CoPaTe2 (P1) by r2SCAN+rVV10 => valence-band density-of-states effective mass 2.8 m_0, hole effective density of states (Nv) at 300 K 1.2e+20 per cm³, splitting of the top two valence bands 0.21 eV
triclinic Sm(NH₂SO₃)₃·2H₂O (P1̄) by r2SCAN+rVV10 => valence-band density-of-states effective mass 12 m_0, hole effective density of states (Nv) at 300 K 1.1e+21 per cm³, splitting of the top two valence bands 0.00 eV
monoclinic Pb₂ThF₈ (C2/m) by r2SCAN+rVV10 => valence-band density-of-states effective mass 7.5 m_0, hole effective density of states (Nv) at 300 K 5.2e+20 per cm³, splitting of the top two valence bands 0.04 eV
monoclinic CrBr₂ (C2/m) by r2SCAN+U+rVV10 => valence-band density-of-states effective mass 10 m_0, hole effective density of states (Nv) at 300 K 8e+20 per cm³, E(VB) − E(VB−1) in the spin channel of the valence-band maximum 0.00 eV
monoclinic SrGeI₄ (C2/m) by r2SCAN+rVV10 => valence-band density-of-states effective mass 3.4 m_0, hole effective density of states (Nv) at 300 K 1.6e+20 per cm³, splitting of the top two valence bands 0.52 eV
monoclinic TaMoS₄ (Pm) by r2SCAN+rVV10 => valence-band density-of-states effective mass 4.5 m_0, hole effective density of states (Nv) at 300 K 2.4e+20 per cm³, E(VB) − E(VB−1) in the spin channel of the valence-band maximum 0.23 eV
monoclinic AgPb₅Br₁₂ (C2/m) by r2SCAN+rVV10 => valence-band density-of-states effective mass 7.2 m_0, hole effective density of states (Nv) at 300 K 4.9e+20 per cm³, E(VB) − E(VB−1) in the spin channel of the valence-band maximum 0.00 eV
orthorhombic AuInTe₂ (Pccm) by r2SCAN+rVV10 => valence-band density-of-states effective mass 0.57 m_0, hole effective density of states (Nv) at 300 K 1.1e+19 per cm³, splitting of the top two valence bands 0.05 eV
ZnMnIn4S8 (Cm) by r2SCAN+rVV10 => valence-band density-of-states effective mass 3.8 m_0, hole effective density of states (Nv) at 300 K 1.8e+20 per cm³, E(VB) − E(VB−1) in the spin channel of the valence-band maximum 0.10 eV
alpha-ZrNCl (Pmmn) by r2SCAN+rVV10 => valence-band density-of-states effective mass 1.5 m_0, hole effective density of states (Nv) at 300 K 4.8e+19 per cm³, splitting of the top two valence bands 0.94 eV
orthorhombic ZrSnSe₄ (Cmc2₁) by r2SCAN+rVV10 => valence-band density-of-states effective mass 0.74 m_0, hole effective density of states (Nv) at 300 K 1.6e+19 per cm³, splitting of the top two valence bands 0.62 eV
monoclinic Y(OH)₂Cl (P2₁/m) by r2SCAN+rVV10 => valence-band density-of-states effective mass 2.1 m_0, hole effective density of states (Nv) at 300 K 7.9e+19 per cm³, splitting of the top two valence bands 0.11 eV